Simulation summary

Crystal  Symmetry  Case  Theory  Remark  Formation enthalpy [eV]
intermetallic Cr<sub>3</sub>Co  Pm-3n  neutral Co vacancy, 32-atom supercell, Cr-rich conditions  SOGGA11  doubtful: it includes the strain energy of another functional's geometry  2.08
Mg2NbIn  P4/mmm  neutral Mg-on-In antisite, 32-atom cell, from the pure elements  r2SCAN+SOC  -  0.90
NaICl2  R-3m  neutral Cl vacancy, 28-atom cell, from the pure elements  PBEsol  -  1.66
calcium mercury iodide Ca<sub>2</sub>HgI<sub>4</sub>  R-3m  neutral Ca vacancy, relative to the pure elements, supercell of 28 atoms  LDA  doubtful: it includes the strain energy of another functional's geometry  5.06
cadmium mercury zinc telluride CdHg<sub>3</sub>Zn<sub>2</sub>Te<sub>6</sub>  Pm  neutral Hg vacancy (site 2 of 3), relative to the pure elements, supercell of 24 atoms  HSE06  doubtful: it includes the strain energy of another functional's geometry  2.31
platinum arsenide PtAs  P-3m1  neutral Pt vacancy, 36-atom supercell, As-rich conditions  r²SCAN  -  1.77
ZrFe4Al8  C2/m  neutral Zr-on-Al antisite (14-fold site), 26-atom cell, from the pure elements  r²SCAN  -  0.58
HfNb5C4  P-1  neutral Nb interstitial, 30-atom cell, from the pure elements  PBEsol  doubtful: it relaxed to a cell whose proportions differ from the given one's by over 8%  4.94